calcium iridium germanide (Ca₃Ir₄Ge₄) (space group I4̄3m) was studied in r2SCAN meta-GGA, where its calculated density equals 8.99 g/cc, its energy above the convex hull of competing phases equals -1 meV/atom, its cohesive energy equals 5.32 eV atom⁻¹ and its total density of states (TDOS) at E_F equals 0.59 per eV per atom.